DFT results

## hydroxylated anatase TiO2(001) at a terminal OH coverage of 4.7 nm⁻², surface Ti atom (bonded to 6 O; 1.5 Å below the adsorbate-free surface's top heavy atom) beside the adsorbed product of the step O-TiCl3* + H2O → O-TiCl2(OH)* + HCl (earlier: TiCl4 binds at O-H and loses Cl as HCl), adsorbate coverage of 0.78 per nm²
r2SCAN+rVV10 results
remark: the real surface's full reconstruction is left out; the product may have lower forms
shortest Ti-O bond distance: 1.79 Å
Ti-O bond length (max): 2.24 Å

## TiN(111), with a full layer of O in the places of the next N, and H on one O in three, surface Ti atom (bonded to 3 O, and to O of the adsorbate; 0.6 Å above the adsorbate-free surface's top heavy atom) beside reacted O3 (split into O (on Ti) and O2 (on Ti)), coverage 1.08 per nm²
r2SCAN+rVV10 results
remark: an idealized termination; other products may be lower
shortest Ti-O bond distance: 1.79 Å
Ti-O bond length (max): 1.85 Å
distance from surface Ti to the bonded O atom of the adsorbate: 1.83 Å